Computed values

an O vacancy holding one H in amorphous In-Sc oxide (In:Sc = 5:1), charge -1, with H bonded to In at 1.77 Å, In at 2.10 Å, and 2.56 Å from the nearest O
functional: r2SCAN
remark: a learned potential made the glass; this method's wavenumbers just missed their lab check
highest harmonic vibrational frequency of H: 1677 cm-1
Bader net charge on hydrogen: -0.44 e

H-occupied O vacancy in amorphous In-Si oxide with In:Si = 14:1, +1 charge state, H–Si and H–In bond lengths 1.55 and 2.04 Å, shortest H···O distance 2.41 Å
functional: r2SCAN
remark: a learned potential made the glass; this method's wavenumbers just missed their lab check
highest harmonic vibrational frequency of H: 1884 cm-1
Bader net charge on hydrogen: -0.72 e

interstitial H in amorphous In-Sn-Zn oxide (In:Sn:Zn = 1:1:1), charge -1, with H bonded to In at 1.69 Å, In at 2.31 Å, and 2.33 Å from the nearest O
functional: r2SCAN
remark: a learned potential made the glass; this method's wavenumbers just missed their lab check
highest harmonic vibrational frequency of H: 1879 cm-1
Bader net charge on hydrogen: -0.32 e

H_i in a-In-Al-Zn-O (In:Al:Zn = 3:1:2), q = -1, H–In = 1.79 Å, nearest O at 2.56 Å from H
functional: r2SCAN
remark: a learned potential made the glass; this method's wavenumbers just missed their lab check
highest harmonic vibrational frequency of H: 1531 cm-1
Bader net charge on hydrogen: -0.42 e

H-occupied O vacancy in amorphous In-Nb oxide with In:Nb = 5:1, +1 charge state, H–In and H–Nb bond lengths 1.78 and 2.23 Å, shortest H···O distance 2.58 Å
functional: r2SCAN
remark: a learned potential made the glass; this method's wavenumbers just missed their lab check
highest harmonic vibrational frequency of H: 1605 cm-1
Bader net charge on hydrogen: -0.43 e

H-occupied O vacancy in amorphous Sn-Zn oxide with Sn:Zn = 1:1, q = -1, H–Sn = 1.72 Å, nearest O at 2.58 Å from H
functional: r2SCAN
remark: a learned potential made the glass; this method's wavenumbers just missed their lab check
highest harmonic vibrational frequency of H: 1808 cm-1
Bader net charge on hydrogen: -0.41 e

H-occupied O vacancy in amorphous In-Ge oxide with In:Ge = 5:1, defect charge -1, three In–H bonds of 1.81, 2.08 and 2.26 Å, nearest O at 2.32 Å from H
functional: r2SCAN
remark: a learned potential made the glass; this method's wavenumbers just missed their lab check
highest harmonic vibrational frequency of H: 1539 cm-1
Bader net charge on hydrogen: -0.50 e

V_O containing one H in amorphous In_3W_1Zn_2O_x, +1 charge state, H–In and H–Zn bond lengths 1.85 and 1.94 Å, shortest H···O distance 2.82 Å
functional: r2SCAN
remark: a learned potential made the glass; this method's wavenumbers just missed their lab check
highest harmonic vibrational frequency of H: 1369 cm-1
Bader net charge on hydrogen: -0.47 e

H-occupied O vacancy in amorphous In-Y oxide with In:Y = 5:1, charge +1, with H bonded to In at 1.95 Å, Y at 2.37 Å, In at 2.40 Å, Y at 2.54 Å, and 2.53 Å from the nearest O
functional: r2SCAN
remark: a learned potential made the glass; this method's wavenumbers just missed their lab check
highest harmonic vibrational frequency of H: 1145 cm-1
Bader net charge on hydrogen: -0.56 e

an O vacancy holding one H in amorphous In-Ga-Sn oxide (In:Ga:Sn = 4:1:1), charge +1, with H bonded to In at 1.78 Å, In at 1.90 Å, and 2.77 Å from the nearest O
functional: r2SCAN
remark: a learned potential made the glass; this method's wavenumbers just missed their lab check
highest harmonic vibrational frequency of H: 1818 cm-1
Bader net charge on hydrogen: -0.42 e